Q: What does PW91 give for VTi2CN2 (P-3m1) (remark: doubtful)?
A: The electronic DOS in a window of about ±0.2 eV centered on the Fermi energy is 0.475 states/eV per atom.

Q: What does DFT (r2SCAN) give for RbAsTe2 (P4/mbm)?
A: The electronic DOS in a window of about ±0.2 eV centered on the Fermi energy is 0.640 states/eV per atom.

Q: What does SevenNet-l3i5 (machine-learned potential) give for WSnO5 (Pmn21) (at 6 GPa)?
A: The volume per atom is 14 Å3/atom.

Q: What does HSE06@PBE give for MoSeTe (P63mc) (at 2 GPa)?
A: The calculated VBM–CBM gap is 0.9 eV.

Q: What does DFT (r2SCAN) give for hcp Pd?
A: The frequency of the lowest Γ-point optical mode (negative values denote imaginary frequencies) is 62.46 cm-1.

Q: What does DFT-PBEsol give for Sc2MgS4 (Fd-3m) (-3% biaxial strain in the (001) plane)?
A: The ΔE vs. the undeformed cell is 9.165 meV per atom and the mean in-plane stress σ∥ (positive = tensile) is -2.325 GPa.

Task: estimate the DFT-PBEsol result for cubic ZrPbO3.
Answer: frequency of the lowest Γ-point optical mode (negative values denote imaginary frequencies) -133.1 cm-1

Task: estimate the HSE06@PBE result for Bi3Tl2LiSe6 (C2/m) (-1.5% biaxial strain in the (010) plane).
Answer: calculated VBM–CBM gap 0.7 eV

Task: estimate the PET-OMat-S (machine-learned potential) result for fluorite-type Sn2Pt (Fm-3m) (remark: without LO-TO splitting).
Answer: highest Γ-point phonon frequency 129 cm-1

Task: estimate the MACE-MPA-0 (machine-learned potential) result for TaInN2O (C2/m).
Answer: ΔEf -0.9 eV per atom

Task: estimate the DFT-PBE result for HfNiGe2Si2 (F222) (at 4.5 GPa).
Answer: unit-cell edge length a 4.945 Å, unit-cell parameter b 8.079 Å, c-axis lattice parameter 9.101 Å, crystal density 8.013 g/cc, mean nearest-neighbour distance 2.659 Å and shortest bond length from Ge to its first coordination sphere 2.670 Å

Task: estimate the DFT-PBE result for cubic double perovskite ReCrSr2O6 (-1% biaxial strain in the (001) plane) (remark: doubtful).
Answer: crystal density 7.027 g/cc, mean nearest-neighbour distance 2.112 Å, shortest bond length from Sr to its first coordination sphere 2.755 Å, maximum first-shell bond length around strontium 2.780 Å and out-of-plane strain normal to (001) 0.781 %

Q: What does DFT-PBE give for Ga6BAs3Sb4 (R3m)?
A: The volume per atom is 26 Å3/atom.

Q: What does SevenNet-0 (machine-learned potential) give for TiHfO4 (I41md) (+2.25% biaxial strain in the (001) plane)?
A: The ΔE vs. the undeformed cell is 10.76 meV per atom and the mean in-plane stress σ∥ (positive = tensile) is 6.289 GPa.

Q: What does DFT-PBEsol give for Rb2Cs2NCl (Pm)?
A: The ΔEf is -0.3 eV per atom.

Q: What does PET-MAD-S 1.6+D3(BJ) (machine-learned potential) give for Ni3Y2LuSb3 (P3m1) (-1% uniaxial strain along [11-20])?
A: The ΔE vs. the undeformed cell is 1.040 meV per atom and the longitudinal stress in uniaxial tension (+) or compression (−) is -1.579 GPa.